First-principles data

Si DB backed by three Si atoms near the Si(001)/HfO₂ interface, 0.7 Å into the Si from interface 2, the lower (001) face of Si against HfO2, total charge 0, reaction: Si• + H2O → Si-OH + H by HSE06 (remark: one path at one site in one model; the bonds that change differ from those named; the released atom ends up bonded, not free; only one step of a longer route, starting from an intermediate; not checked against measurements) -> energy of the transition state relative to the neutral dangling bond alone and H2O in the gas -0.33 eV, energy of the final state relative to the neutral dangling bond alone and H2O in the gas -2.04 eV